First-principles data

near-interfacial V_O defect containing 2 added F atoms, a-Al₂O₃ on a-InGaZn₄O₇, distance from interface 1 into the amorphous InGaZn₄O₇: 6.4 Å
functional: r2SCAN
remark: one site in one model; not checked against measurements
binding energy (positive if bound) relative to 2 separate atoms of interstitial F 7.0 Å into the amorphous InGaZn₄O₇, Fermi level at the CBM of amorphous InGaZn₄O₇: 1.20 eV